Simulation summary

## bare Ge(100) in the p(2×2) buckled-dimer reconstruction, Mo atom (bonded to O and 4 Cl) of intact adsorbed MoOCl4, θ = 0.78 nm⁻²
PBEsol ΔSCF on r²SCAN+rVV10 geometries results
remark: not checked against measurements; at best metastable, as a reacted form is lower; less sure, as electrons probably drifted into a level that the hole pulls down; less sure for a transition metal in a compound
ΔBE(Mo 3d5/2) vs. Mo bonded to O and 4 Cl in MoOCl<sub>4</sub>(g): -4.80 eV

## bare β-Si3N4(0001), Mo atom (bonded to 6 C, and to Si of the surface) of intact adsorbed Mo(CO)6, coverage 0.67 per nm²
r²SCAN ΔSCF on r²SCAN+rVV10 geometries results
remark: not checked against measurements; the surface is metastable, as it has a lower form; at best metastable, as a reacted form is lower; less sure for a transition metal in a compound
Mo 3d5/2 binding energy shift referenced to Mo bonded to 6 C in gaseous molybdenum hexacarbonyl: -0.65 eV
initial-state part of the Mo 3d5/2 shift (relative to Mo bonded to 6 C in gaseous hexacarbonylmolybdenum): 0.58 eV
final-state (screening) part of the Mo 3d5/2 shift (relative to Mo bonded to 6 C in gaseous hexacarbonylmolybdenum): -1.23 eV

## bare (111)-oriented platinum surface, Mo atom (in F5Mo; bonded to 5 F, and to Pt of the surface) of the adsorbed product of the step MoF6 → MoF5* + F*, θ = 0.94 nm⁻²
PBEsol ΔSCF on r²SCAN+rVV10 geometries results
remark: not checked against measurements; the program warned about the relaxation's electronic state; the product may have lower forms; less sure for a transition metal in a compound
XPS chemical shift of Mo 3d5/2 vs. Mo bonded to 6 F in MoF<sub>6</sub>(g) (adsorbate-free surface work function added): -6.08 eV

## amorphous Al<sub>2</sub>O<sub>3</sub> surface at a coverage of 7.2 OH per nm², Mo atom (in C12H31MoN4; bonded to 4 N, and to O of the surface) of reacted Mo(NtBu)2(NMe2)2 (turned into C12H31MoN4 (with H from the slab, on O)), θ = 0.45 nm⁻²
HSE06 ΔSCF on r²SCAN+rVV10 geometries results
remark: not checked against measurements; one small patch, and a learned potential made the glass; the surface is metastable, as it has a lower form; other products may be lower; less sure for a transition metal in a compound
core-level Mo 3d5/2 binding-energy shift (relative to Mo bonded to 4 N in gaseous Mo(NtBu)2(NMe2)2): 0.80 eV